Relaxed structures from a DFT study of the reaction SiH3Cl* → SiH3* + Cl* on Si-terminated TaSi2(10-12) precovered with 6.5 I per nm²

They can include metastable forms and reference structures, such as a clean host or a free molecule. Learned potentials proposed many of the starting structures, and made any amorphous part.

A slab (I10Si60Ta27), relaxed in rev-vdW-DF2 with the first 45 atoms held:
97
Lattice="14.3049 0 0 -4.6427 10.6756 0 0 0 22.5" pbc="T T F"
Si 10.787 1.638 6
Si 6.519 2.264 6.038
Si -0.298 5.197 6
Si 9.74 5.822 6.038
Si 2.923 8.755 6
Si -1.344 9.381 6.038
Si 13.721 0.529 6.488
Si 2.636 4.087 6.488
Si 5.857 7.646 6.488
Ta 8.317 0.564 6.88
Si 4.068 1.101 6.86
Ta 11.538 4.123 6.88
Si 7.289 4.66 6.86
Ta 0.454 7.681 6.88
Si 10.509 8.218 6.86
Ta 0.257 3.004 7.31
Ta 3.478 6.563 7.31
Ta 6.698 10.121 7.31
Ta 1.67 0.107 7.74
Ta 4.891 3.665 7.74
Ta 8.112 7.224 7.74
Si 9.069 3.049 7.759
Si -2.015 6.607 7.759
Si 1.205 10.166 7.759
Si 12.182 1.921 8.132
Si 1.098 5.48 8.132
Si 4.319 9.038 8.132
Si 6.761 2.045 8.581
Si 2.493 2.671 8.62
Si 9.982 5.604 8.581
Si 5.714 6.229 8.62
Si -1.103 9.162 8.581
Si 8.935 9.788 8.62
Si 9.695 0.936 9.069
Si -1.389 4.494 9.069
Si 1.831 8.053 9.069
Si 0.042 1.508 9.442
Si 3.263 5.067 9.442
Si 6.483 8.625 9.442
Ta 4.291 0.971 9.461
Ta 7.512 4.53 9.461
Ta 10.733 8.088 9.461
Ta 10.536 3.411 9.891
Ta -0.548 6.97 9.891
Ta 2.672 10.528 9.891
Ta 11.959 0.517 10.287
Si 5.044 3.466 10.337
Ta 0.867 4.074 10.265
Si 8.256 6.992 10.321
Ta 4.086 7.655 10.339
Si -2.807 10.565 10.311
Si 8.181 2.304 10.713
Si 11.388 5.883 10.701
Si 0.254 9.448 10.672
Si 12.788 3.085 11.135
Si 4.949 10.258 11.102
Si 2.687 2.457 11.235
Si 1.706 6.643 11.209
Si 9.148 9.557 11.199
Si 5.843 6.008 11.281
Si -2.207 8.472 11.734
Si 5.703 1.351 11.764
Si 8.919 4.899 11.752
Ta 6.764 8.574 11.946
Ta 0.263 1.415 11.965
Ta 3.429 4.953 12.019
Si 2.361 8.994 12.002
Si 10.451 1.886 12.093
Si -0.713 5.419 12.142
Ta 3.314 0.252 12.411
Ta 6.579 3.769 12.415
Ta 9.75 7.356 12.404
Ta 11.189 4.367 12.843
Ta 0.016 7.969 12.809
Si 12.283 0.406 12.887
Ta 8.018 0.749 12.861
Si 1.073 3.801 12.874
Si 4.457 8.573 12.958
Si 4.214 2.806 13.148
Si 7.409 6.354 13.1
Si -3.695 9.919 13.13
Si 8.899 3.075 13.497
Si -2.288 6.705 13.51
Si 0.96 10.245 13.506
Si 13.081 2.757 13.732
Si 1.304 5.973 13.828
Si 5.619 10.406 13.977
I 3.86 6.576 14.531
I 3.157 1.515 15.119
I 9.435 8.654 15.067
I 6.758 4.854 15.191
I 6.927 0.374 15.55
I -1.183 7.943 15.496
I 10.288 3.872 15.578
I 13.458 1.794 16.086
I 1.097 5.043 16.254
I 5.855 9.658 16.38
